Formula  Symmetry  Case  Theory  Surface energy [J m-2]
Ti2InC MAX phase  -  (0001) slab  r²SCAN  1.89
double perovskite barium zinc tungstate  -  (110) slab  r²SCAN  0.96
Al2SiSe  I-42d  (103) surface  r²SCAN+rVV10  1.00
Ca1 Cu2 Se3 Si1 Te1  Cm  (001) slab  r²SCAN  0.37